crystal	space group	system	functional	remark	result	experiment
La₄N₂O₃	C2/m, monoclinic	(010)-oriented surface, slab thickness = 3.7 Å	LDA	-	ionization energy 3.14 eV	-
CuB₂C₈N₈	-	P on the N site (PN) (site 1 of 3) in a sheet, 1 in every 8 substituted	PBEsol	doubtful	electron affinity 5.77 eV	-
scandium indium nitride Sc₇InN₈	Pmmm, orthorhombic	O on the N site (ON) (site 2 of 5), 1 in every 16 substituted	r²SCAN	-	calculated widest gap near the Fermi level 0.815 eV; calculated gap between filled and empty levels 0.000 eV	-
intermetallic SrCa₂Zn₂	I4/mmm, tetragonal	(100)-oriented surface, slab thickness = 7.4 Å	TM	doubtful: it includes the strain energy of another functional's geometry	surface energy 0.59 J/m2	-
molybdenum antimonide Mo₂Sb₃	C2/m, monoclinic	-	r²SCAN	-	lattice constant a 14.53 Å; lattice constant b 3.414 Å; lattice constant c 10.45 Å; density 8.707 g/cm³; mean distance to the nearest neighbour 2.717 Å; β of the conventional cell 124.9 °	-
intermetallic MnFe₃Ni	R3m, rhombohedral	(112̄0)-oriented surface, slab thickness = 4.8 Å	PBEsol+DMFT	-	largest lasting moment of a d shell in the paramagnet 3.464 μB; largest instantaneous moment of a d shell 3.639 μB	-
terbium boride TbB₂	-	(112̄0)-oriented slab, ~8 Å thick, outermost Tb replaced by Sc	PBEsol	-	net moment 1.23 μB/atom	-
Sn₂Ge₆S₄TeSe₃	Cm, monoclinic	-	PET-OMat-S (machine-learned potential)	-	bulk modulus 33 GPa	-
Mo₄AlGeC₂	P6̄m2, hexagonal	neutral N in an interstitial position (Nᵢ), 32-atom host supercell	r²SCAN	-	density of states within about 0.4 eV of the Fermi level 0.524 states/eV per atom	-
Sb2STe2	P2/m	sheet, 3 layers	TPSS	-	calculated smallest direct gap 0.302 eV	-
chalcopyrite ZnGeN₂	-	(110)-oriented surface, slab thickness = 4.8 Å	r²SCAN	-	ionization energy 5.96 eV	-
rock-salt CdO	-	(001)-oriented surface, slab thickness = 21.2 Å	SevenNet-0 (machine-learned potential)	-	surface energy 0.51 J/m2	CdO (Fm-3m): mean surface energy 0.5 J/m² (rough surface enthalpy from heat of dissolution of powder, heat of solution calorimetry)